Within r2SCAN, AuPdZnZr in F4̄3m, cubic is found to have an electrons per atom (filled shells, Zr 4d) of 3.2, a band centre from the Fermi level (filled shells, Zr 4d) of -2.80 eV, an electrons per atom (filled shells, Pd 4d) of 9.3, a band centre from the Fermi level (filled shells, Pd 4d) of -3.34 eV, an electrons per atom (filled shells, Au 5d) of 9.6 and a band centre from the Fermi level (filled shells, Au 5d) of -5.42 eV.
Ag₂Au₄Zn in Cmmm, orthorhombic was studied in r2SCAN, where its unscreened plasma energy of free electrons equals 7.75 eV, its least unscreened plasma energy over polarisations equals 6.75 eV, its plasmonic quality −ε1/ε2 at 633 nm equals 3.7, its sunlight absorbed by an opaque piece equals 18 %, its daylight through a 10 nm film equals 47 % and its width of hyperbolic range equals 0.00 eV.